Compound & System & Functional & Remark & (0/-1) charge transition level above the VBM of amorphous InGaZnO₄ [eV] & (-1/-2) charge transition level above the VBM of amorphous InGaZnO₄ [eV] \\
\hline
near-interface Ga vacancy in an a-SiO₂/a-InGaZnO₄ stack & a-InGaZnO₄ side of interface 1, d = 2.6 Å & HSE06 hybrid DFT & one site in one model; a metastable level; the glass itself may hold the carrier; includes a wider rearrangement of the stack; this method missed its lab check & 0.92 & 1.91 \\